KV(HPO3)2 (space group Cmc21) / r2SCAN+U / rms displacement along one axis at 0 K (K) 0.065 Å / rms displacement along one axis at 0 K (V) 0.041 Å / rms displacement along one axis at 0 K (H) 0.128 Å / rms displacement along one axis at 0 K (P) 0.043 Å / rms displacement along one axis at 0 K (O) 0.065 Å
CrFe₇ (space group #139) / r2SCAN with spin–orbit coupling / orbital moments (spins along c, Cr) -0.018 μB
Ir₂CuAl₈ (space group #71), Ir-193 Mossbauer data / DFT (r2SCAN) / quadrupole splitting (Ir) 0.88 mm/s / field gradient Vzz (Ir) 5.44 ×10²¹ V/m² / field gradient's asymmetry (Ir) 0.52
rutile GeO2 (space group P42/mnm), Ge vacancy / r2SCAN with HSE06 band edges / transition level above valence band (-3/-4) 2.50 eV / transition level below conduction band (-3/-4) 1.24 eV
Bi₂MgSe₄ (space group #166), p-type transport / HSE06 with spin–orbit coupling / Seebeck coefficient at 600 K (doping 1e+21 per cm³) 74 μV/K
Ag₅Fe₂F₁₂ (space group #12) / r2SCAN+U shifted to the HSE06 gap / direct absorption at 589 nm 15 per μm
EuCu2SiS4 (space group I-42m) / r2SCAN with spin–orbit coupling / orbital moments (spins along c, Eu) -0.019 μB / orbital moments (spins along [110], Eu) -0.027 μB
B-type Sc₂O₃, O interstitial, in the growth environment that most promotes this defect / r2SCAN with HSE06 band edges / formation energy with Fermi level at valence band top (charge +2) 0.95 eV